[r2SCAN+rVV10 shifted to the HSE06 gap] Tl2CdSnBr6 in R3: computed onset above band gap = 0.53 eV, onset of direct absorption at 10 per μm = 2.99 eV, direct absorption at 589 nm = 0.00 per μm, efficiency of an ideal solar cell 0.5 μm thick by direct absorption = 4.1 %
[r2SCAN shifted to the HSE06 gap] HoBi2O4Cl in No. 123 (remark: 4f levels left out): computed onset above band gap = 0.49 eV, onset of direct absorption at 10 per μm = 4.63 eV, direct absorption at 589 nm = 0.00 per μm, efficiency of an ideal solar cell 0.5 μm thick by direct absorption = 4.4 %
[r2SCAN+U+rVV10 shifted to the HSE06 gap] TlCaVBr6 in No. 15: computed onset above band gap = 0.25 eV, onset of direct absorption at 10 per μm = 3.72 eV, direct absorption at 589 nm = 0.098 per μm, efficiency of an ideal solar cell 0.5 μm thick by direct absorption = 15.9 %
[r2SCAN shifted to the HSE06 gap] Ra3OsO7 in No. 127: computed onset above band gap = 0.14 eV, onset of direct absorption at 10 per μm = 1.36 eV, direct absorption at 589 nm = 10 per μm, efficiency of an ideal solar cell 0.5 μm thick by direct absorption = 25.8 %
[r2SCAN shifted to the HSE06 gap] LiAcVN3 in No. 63: computed onset above band gap = 0.33 eV, onset of direct absorption at 10 per μm = 2.20 eV, direct absorption at 589 nm = 8.2 per μm, efficiency of an ideal solar cell 0.5 μm thick by direct absorption = 21.4 %
[r2SCAN+rVV10 shifted to the HSE06 gap] Rb8Sb2Se in No. 71: computed onset above band gap = 0.27 eV, onset of direct absorption at 10 per μm = 2.17 eV, direct absorption at 589 nm = 8.3 per μm, efficiency of an ideal solar cell 0.5 μm thick by direct absorption = 24.3 %
[r2SCAN shifted to the HSE06 gap] NiSi3P4 in No. 121: computed onset above band gap = 0.38 eV, onset of direct absorption at 10 per μm = 1.84 eV, direct absorption at 589 nm = 20 per μm, efficiency of an ideal solar cell 0.5 μm thick by direct absorption = 21.6 %
[r2SCAN shifted to the HSE06 gap] LiTlPu2S4 in No. 63: computed onset above band gap = 0.00 eV, onset of direct absorption at 10 per μm = 2.01 eV, direct absorption at 589 nm = 15 per μm, efficiency of an ideal solar cell 0.5 μm thick by direct absorption = 23.8 %
[r2SCAN+rVV10 shifted to the HSE06 gap] TlIn2GaSe4 in No. 23: computed onset above band gap = 1.28 eV, onset of direct absorption at 10 per μm = 2.46 eV, direct absorption at 589 nm = 4.1 per μm, efficiency of an ideal solar cell 0.5 μm thick by direct absorption = 8.4 %
[r2SCAN+rVV10 shifted to the HSE06 gap] AuInI4 in No. 82: computed onset above band gap = 0.03 eV, onset of direct absorption at 10 per μm = 2.94 eV, direct absorption at 589 nm = 0.00 per μm, efficiency of an ideal solar cell 0.5 μm thick by direct absorption = 14.1 %
[r2SCAN+rVV10 shifted to the HSE06 gap] Tl2PbAuBr6 in No. 2: computed onset above band gap = 0.18 eV, onset of direct absorption at 10 per μm = 0.97 eV, direct absorption at 589 nm = 2.6 per μm, efficiency of an ideal solar cell 0.5 μm thick by direct absorption = 22.9 %
[r2SCAN shifted to the HSE06 gap] RbNpTiO5 in C2/c: computed onset above band gap = 0.25 eV, onset of direct absorption at 10 per μm = 3.11 eV, direct absorption at 589 nm = 0.00 per μm, efficiency of an ideal solar cell 0.5 μm thick by direct absorption = 4.7 %
[r2SCAN+rVV10 shifted to the HSE06 gap] K2HgGeCl6 in No. 146: computed onset above band gap = 0.80 eV, onset of direct absorption at 10 per μm = 2.61 eV, direct absorption at 589 nm = 0.00 per μm, efficiency of an ideal solar cell 0.5 μm thick by direct absorption = 6.7 %
[r2SCAN shifted to the HSE06 gap] rubidium ruthenate(VI) in No. 62: computed onset above band gap = 0.02 eV, onset of direct absorption at 10 per μm = 2.83 eV, direct absorption at 589 nm = 0.00 per μm, efficiency of an ideal solar cell 0.5 μm thick by direct absorption = 5.3 %
[r2SCAN+rVV10 shifted to the HSE06 gap] ordered Hg0.5Zn0.5Se in No. 31: computed onset above band gap = 0.11 eV, onset of direct absorption at 10 per μm = 2.30 eV, direct absorption at 589 nm = 8.4 per μm, efficiency of an ideal solar cell 0.5 μm thick by direct absorption = 26.4 %
[r2SCAN shifted to the HSE06 gap] Li3Tb2TmSe6 in No. 12 (remark: 4f levels left out): computed onset above band gap = 1.16 eV, onset of direct absorption at 10 per μm = 3.57 eV, direct absorption at 589 nm = 0.00 per μm, efficiency of an ideal solar cell 0.5 μm thick by direct absorption = 0.9 %